Q: What does PBEsol give for Ta₃N₂S [#194] (remark: without LO-TO splitting)?
A: The maximum zone-center phonon frequency (no LO-TO splitting) is 552 1/cm.

Q: What does PET-MAD-S 1.6+D3(BJ) (machine-learned potential) give for the sodium rhodium selenide NaRhSe₂ [#160] (remark: without LO-TO splitting)?
A: The maximum zone-center phonon frequency (no LO-TO splitting) is 256 1/cm.

Q: What does HSE06+D3 give for AlS [P63/mmc] (at 3 GPa) (remark: without LO-TO splitting)?
A: The maximum zone-center phonon frequency (no LO-TO splitting) is 528 1/cm.

Q: What does LDA give for half-Heusler TiRhBi (remark: without LO-TO splitting)?
A: The maximum zone-center phonon frequency (no LO-TO splitting) is 217 1/cm.

Task: estimate the PBEsol result for Cs2PbGeBr6 [R-3] (at 3 GPa) (remark: without LO-TO splitting).
Answer: maximum zone-center phonon frequency (no LO-TO splitting) 184 1/cm

Q: What does AM05 give for the lanthanum gallium fluoride LaGaF₆ [#148] (remark: without LO-TO splitting)?
A: The maximum zone-center phonon frequency (no LO-TO splitting) is 619 1/cm.

Task: estimate the PBEsol result for LaNi4Sn [Cmmm] (remark: without LO-TO splitting).
Answer: maximum zone-center phonon frequency (no LO-TO splitting) 286 1/cm

Q: What does r²SCAN give for Zn₂SSe [#115] (remark: without LO-TO splitting)?
A: The maximum zone-center phonon frequency (no LO-TO splitting) is 319 1/cm.

Q: What does rVV10 give for HfTeSe [C2/m] (at 2 GPa) (remark: without LO-TO splitting)?
A: The maximum zone-center phonon frequency (no LO-TO splitting) is 199 1/cm.

Task: estimate the r²SCAN result for the francium platinum fluoride FrPtF₆ [#166] (remark: without LO-TO splitting).
Answer: maximum zone-center phonon frequency (no LO-TO splitting) 629 1/cm

Q: What does r²SCAN give for YCuOSe [#129] (7.5 GPa) (remark: without LO-TO splitting)?
A: The maximum zone-center phonon frequency (no LO-TO splitting) is 560 1/cm.

Q: What does r²SCAN give for the magnesium cadmium zinc sulfide MgCdZnS₃ [#160] (remark: without LO-TO splitting)?
A: The maximum zone-center phonon frequency (no LO-TO splitting) is 365 1/cm.

Q: What does PBEsol give for perovskite KZnF3 [Pm-3m] (at 10 GPa) (remark: without LO-TO splitting)?
A: The maximum zone-center phonon frequency (no LO-TO splitting) is 524 1/cm.
Measurements on KZnF3 (cubic perovskite, Pm-3m) at ambient pressure find a highest zone-centre phonon of 440 cm⁻¹ (highest of three infrared-active f1u modes, infrared absorption).

Q: What does r²SCAN give for intermetallic TiCoPtGa [#119] (4 GPa) (remark: without LO-TO splitting)?
A: The maximum zone-center phonon frequency (no LO-TO splitting) is 298 1/cm.

Task: estimate the PBEsol result for Sr₂Cr₃As₂O₂ [#119] (-1% biaxial strain parallel to (001)) (remark: without LO-TO splitting).
Answer: maximum zone-center phonon frequency (no LO-TO splitting) 537 1/cm

Q: What does r²SCAN give for the lithium yttrium selenide LiYSe₂ [#141] (remark: without LO-TO splitting)?
A: The maximum zone-center phonon frequency (no LO-TO splitting) is 193 1/cm.

Q: What does HSE06 give for Li2IrSb [F-43m] (remark: without LO-TO splitting)?
A: The maximum zone-center phonon frequency (no LO-TO splitting) is 400 1/cm.

Task: estimate the PET-MAD-S 1.6 (machine-learned potential) result for Sr₂SbSnP [#11] (remark: without LO-TO splitting).
Answer: maximum zone-center phonon frequency (no LO-TO splitting) 291 1/cm

Q: What does PBEsol give for Mg₆SSe₂Te₃ [#6] (+2.4% biaxial (100) strain at constant perpendicular cell length) (remark: without LO-TO splitting)?
A: The maximum zone-center phonon frequency (no LO-TO splitting) is 305 1/cm.

Q: What does PET-OMat-S (machine-learned potential) give for Ti2CuAl3 [P3m1] (remark: without LO-TO splitting)?
A: The maximum zone-center phonon frequency (no LO-TO splitting) is 315 1/cm.

Task: estimate the HSE06 result for intermetallic WRu₂Ni [#123] (uniaxial strain ε = +1% along [001]) (remark: without LO-TO splitting).
Answer: maximum zone-center phonon frequency (no LO-TO splitting) 255 1/cm

Task: estimate the HSE06 result for the tungsten germanide WGe₂ [#139] (uniaxial strain ε = +1.5% along [100]) (remark: without LO-TO splitting).
Answer: maximum zone-center phonon frequency (no LO-TO splitting) 283 1/cm

Task: estimate the PBEsol result for Mg₆Ga₃Si₂Ge [#5] (-2.4% biaxial (001) strain at constant perpendicular cell length) (remark: without LO-TO splitting).
Answer: maximum zone-center phonon frequency (no LO-TO splitting) 360 1/cm

Task: estimate the PET-OMAD-S (machine-learned potential) result for Pt2Mo-type MoNi₂ (-4.5% biaxial (001) strain at constant perpendicular cell length) (remark: without LO-TO splitting).
Answer: maximum zone-center phonon frequency (no LO-TO splitting) 316 1/cm

Task: estimate the PET-MAD-S 1.6 (machine-learned potential) result for the strontium calcium oxide Sr₅CaO₆ [#12] (remark: without LO-TO splitting).
Answer: maximum zone-center phonon frequency (no LO-TO splitting) 438 1/cm

Task: estimate the PBEsol result for Ba2SbZnN [P4/mmm] (remark: without LO-TO splitting).
Answer: maximum zone-center phonon frequency (no LO-TO splitting) 318 1/cm

Q: What does rVV10 give for AuBO₂ [#15] (remark: without LO-TO splitting)?
A: The maximum zone-center phonon frequency (no LO-TO splitting) is 1145 1/cm.

Q: What does PBEsol give for ZrAgSn [F-43m] (remark: without LO-TO splitting)?
A: The maximum zone-center phonon frequency (no LO-TO splitting) is 180 1/cm.

Q: What does PBEsol give for the magnesium cadmium oxide MgCdO₂ [#59] (remark: without LO-TO splitting)?
A: The maximum zone-center phonon frequency (no LO-TO splitting) is 502 1/cm.

Task: estimate the HSE06 result for intermetallic HfZrInAl [#99] (remark: without LO-TO splitting).
Answer: maximum zone-center phonon frequency (no LO-TO splitting) 299 1/cm

Task: estimate the r²SCAN+D3(BJ) result for the zinc bismuth iodide ZnBiI [#63] (remark: without LO-TO splitting).
Answer: maximum zone-center phonon frequency (no LO-TO splitting) 191 1/cm

Q: What does HSE06 give for intermetallic WRu₃Al₂ [#123] (+1% biaxial strain parallel to (100)) (remark: without LO-TO splitting)?
A: The maximum zone-center phonon frequency (no LO-TO splitting) is 380 1/cm.